DFT results

When Si substituting for Al (site 3 of 4) in Ti2WAl9 in P4/mmm (1 in 18) is calculated with DFT-PBEsol, the substitutional energy is 0.3 eV. When a titanium-for-niobium substitution in LuNbSe4 in P-6m2 (-1% (0001) epitaxial strain, dopant fraction 1/4) is calculated with vdW-DF-cx (remark: doubtful: it includes the strain energy of another functional's geometry), the substitutional energy is -0.3 eV. We ran r2SCAN+D3(BJ) on Hg substituting for Ga in In3GaSe3S in P3m1 (1 in 4) (remark: doubtful: it includes the strain energy of another functional's geometry) and found that its substitutional energy is 1.3 eV. We ran PET-MAD-S 1.6 (machine-learned potential) on Nb substituting for Ta (site 1 of 3) in TiTa3C3 in R3m (1 in 12) and found that its substitutional energy is 0.0 eV. When Mo substituting for Ti in ZrTiN2 in R-3m (1 in 7) is calculated with MACE-MPA-0 (machine-learned potential), the substitutional energy is 2.6 eV. When a bismuth-for-germanium substitution in GeSi2C2Sn in I-4m2 (substituted fraction x = 1/5) is calculated with revPBE (remark: doubtful: it includes the strain energy of another functional's geometry), the substitutional energy is 2.3 eV. When a lithium-for-zinc substitution in Zn4TeSe3 in P-43m (substituted fraction x = 1/16) is calculated with PW91 (remark: doubtful: it includes the strain energy of another functional's geometry), the substitutional energy is 0.0 eV. When a zinc-for-gallium substitution in GaSb (substituted fraction x = 1/16) is calculated with PET-OMat-S (machine-learned potential), the substitutional energy is 0.2 eV.